Calculated properties

GAM gives niobium incorporated on the hafnium sublattice (Nb_Hf) in HfTi₅N₅ [C2/m] (substitution level 1/4) a density of states within about 0.4 eV of the Fermi level of 0.486 states/eV per atom.
HSE06 gives a (010) surface slab of FePd₅ (~11 Å thick, outermost Pd replaced by Pt) (remark: doubtful) a density of states within about 0.2 eV of the Fermi level of 0.406 states/eV per atom.
HSE06 predicts that MoWGe₂Si₂ [Amm2] (remark: doubtful: it includes the strain energy of another functional's geometry) has an energy of formation of -0.24 eV/atom.
HSE06 predicts that BaSrCoVO₆ [F4̄3m] (remark: doubtful: it includes the strain energy of another functional's geometry) has an energy of formation of -2.39 eV/atom.
PBEsol+DMFT gives Al substituting for Ge in Zr3Fe3NiGe2 [P31m] (1 in 6) a largest lasting moment of a d shell in the paramagnet of 1.465 μB and a largest instantaneous moment of a d shell of 2.232 μB.
r2SCAN+SOC gives a neutral scandium-on-hafnium antisite defect (Sc_Hf) (next to 12 Al, 3 Hf and 1 Sc) in ScHf₃Al₈ [P3m1] (vs. pure elements, 36 atoms/cell) (remark: doubtful: it includes the strain energy of another functional's geometry) a defect formation energy of 0.07 eV.
r2SCAN predicts that a neutral germanium-site vacancy (V_Ge) (next to 4 Si) in SnSi₂Ge₃ [P6₃mc] (36-atom supercell) (remark: doubtful) has a net spin moment of the cell of 0.250 μB and a largest spin moment on one atom of 0.070 μB.
MACE-MPA-0 (machine-learned potential) predicts that tin incorporated on the gallium sublattice (Sn_Ga) (5-fold site) in Ga₂O₃ [R3m] (substitution level 1/14) has a substitution energy of 1.83 eV.
r2SCAN predicts that MnCu₁₄Zn [Amm2] has a density of states within about 0.4 eV of the Fermi level of 0.333 states/eV per atom, a spin polarisation near the Fermi level of -14.74 % and a largest spin moment on one atom of 3.977 μB.
rMS-RPBEl gives MgRuAs [P6̄2m] (remark: doubtful: it includes the strain energy of another functional's geometry) an energy of formation of -0.39 eV/atom.
TM predicts that L10 CoNi (110) (film 10.3 angstroms in thickness) (remark: doubtful: it includes the strain energy of another functional's geometry) has a surface energy of 3.04 J/m2.
HSE06 predicts that a (110) surface slab of Fe₄PtNi (~8 Å thick, indexed on the ordered crystal's axes) has a calculated band gap of 0.00 eV.
PBEsol gives a neutral scandium-site vacancy (V_Sc) (3-fold site) in Sc₃N₂ [P3̄m1] (35-atom supercell, Sc-rich conditions) a defect formation energy of 3.59 eV.
HISS gives TiCoNiZn (110) [F4̄3m] (film 10.2 angstroms in thickness) a density of states within about 0.2 eV of the Fermi level of 0.410 states/eV per atom.
r2SCAN+D3(BJ)-ATM predicts that a neutral zinc-site vacancy (V_Zn) in ZnP₂O₄H₄ [Pmma] (44-atom supercell) has a calculated widest gap near the Fermi level of 4.717 eV and a calculated gap between filled and empty levels of 0.032 eV.
r2SCAN+rVV10 gives a sheet of CuC4N2H4Cl2 an ionization energy of 5.86 eV.
PBEsol predicts that RbTiSe₂ (001) [C2/c] (film 8.3 angstroms in thickness) has an electron affinity of 3.68 eV.
r2SCAN gives Co₂Cu₅ (001) [C2/m] (film 7.6 angstroms in thickness) a surface energy of 2.62 J/m2.
LDA gives Bi substituting for Pb (next to 6 Te) in Pb5STe4 [C2/m] (1 in 15) (remark: doubtful: it includes the strain energy of another functional's geometry) a substitution energy of 0.80 eV.
r2SCAN predicts that a neutral Ge-on-Rh antisite (11-fold site) in ZrRh3Ge2 [P63/mmc] (36-atom cell, from the pure elements) has a defect formation energy of 2.41 eV.
SevenNet-l3i5 (machine-learned potential) gives a neutral magnesium-site vacancy (V_Mg) (next to 1 Hf, 5 Mg and 8 Ni) in Mg₃HfNi₄ [P4/mmm] (vs. pure elements, 32 atoms/cell) a defect formation energy of 1.83 eV.
PBEsol gives Pt₄Ni₅ [C2/m] a longitudinal speed of sound in a polycrystal of 4.849 km/s, a transverse speed of sound in a polycrystal of 2.409 km/s and an elastic Debye temperature of 345.6 K.
HSE06 predicts that Y2PoTe [P4/mmm] has a density of states within about 0.4 eV of the Fermi level of 0.623 states/eV per atom and an energy of mixing from YPo and YTe in the Fm-3m structure of 10.37 meV/atom.
r2SCAN predicts that Zr₃InC (110) [C2/m] (film 8.4 angstroms in thickness) has a surface energy of 1.80 J/m2.
r2SCAN+D3(BJ) gives a nanosheet of PtTeSe₄ [P1̄] (layer count 1) an ionization energy of 5.21 eV.
HSE12 predicts that a nanosheet of As₂O₃ [P2₁] (layer count 1) has a calculated smallest direct gap of 5.615 eV. In experiments on bulk As2O3 (monoclinic, P21/c), the band gap is 4.0 eV.
r2SCAN+rVV10 gives CaScSe₂ (100) [P4/nmm] (film 6.0 angstroms in thickness) a work function of 2.93 eV.
MS-B86bl gives a (110) film of Pd3Te (about 14 Å thick) a density of states within about 0.2 eV of the Fermi level of 0.427 states/eV per atom.
r2SCAN predicts that Ti₂NbAl₉ (001) [Immm] (film 5.7 angstroms in thickness) has a density of states within about 0.2 eV of the Fermi level of 0.738 states/eV per atom.
r2SCAN predicts that FePtNi [C2] has a shortest distance between two atoms of 2.533 Å.
PBEsol predicts that ZrTi3N2 [Amm2] has a bulk modulus of 208 GPa.
PBEsol predicts that Ga₅N₃As₂ [C2] has an energy of formation of -0.30 eV/atom.